Calculated properties

According to ωB97M-V//ωB97X-D3(BJ), dissociative electron ionisation of isolated C2F5CH2OH (products: C2F5, CH2OH⁺, 2 e⁻) (parent molecule: 2,2,3,3,3-pentafluoro-1-propanol) has a thermochemical threshold energy at 0 K of 11.42 eV. According to PBE0-D3(BJ)//ωB97X-D3(BJ), the gas-phase DEA reaction SbH2(SiH3) + e⁻ → SbH(SiH3) + H⁻ (remark: not checked against measurements) has a thermochemical threshold energy at 0 K of 2.11 eV.